Simulation summary

Q: What does r2SCAN on r2SCAN+rVV10 geometries give for a freestanding (111)-oriented cubic Fm-3m HfO2 thin film with a thickness of 5 cation layers (with 2 H2O taken up on each face per 44 Å² cell) (remark: not checked against measurements)?
A: The energy of the parent bulk crystal relative to the bulk monoclinic (P21/c) phase is 233.2 meV per cation.

Task: estimate the r2SCAN+rVV10 result for a substrate-free ZrO2 film 6 cation layers thick, cut parallel to the (001) plane of the tetragonal P42/nmc crystal (indexed on a 3.6 × 3.6 × 5.2 Å cell, with 2 H2O taken up on each face per 26 Å² cell) (remark: not checked against measurements).
Answer: energy of the parent bulk crystal relative to the bulk monoclinic (P21/c) phase 60.9 meV per cation

Task: estimate the PBEsol on r2SCAN+rVV10 geometries result for a free-standing (110) film of 6 cation layers cut from tetragonal (P42/nmc) Hf0.5Zr0.5O2 (indexed on a 3.6 × 3.6 × 5.2 Å cell, Hf and Zr in alternate planes, with 2 HF taken up on each face per 26 Å² cell) (remark: not checked against measurements).
Answer: energy of the parent bulk crystal relative to the bulk monoclinic (P21/c) phase 106.6 meV per cation